Simulation summary

When the Mo_Ru defect 4.2 Å beneath the Al/Ru-terminated (110) surface of RuAl is calculated with rev-vdW-DF2, the Mo height above the topmost atoms of the clean surface is -4.00 Å, the distance of Mo from the ideal lattice position is 0.23 Å, the Mo–Ru nearest-neighbour distance is 2.61 Å, the Mo–Al nearest-neighbour distance is 2.66 Å, the Bader charge on Mo is -0.19 e and the maximal displacement magnitude among host atoms is 0.27 Å.